First-principles data

When ZrSiO4 in Pmn21 is calculated with SCAN (remark: doubtful: the result may have an error that comes from the set-up or the analysis), the m$_e$* is 1.12 m_0.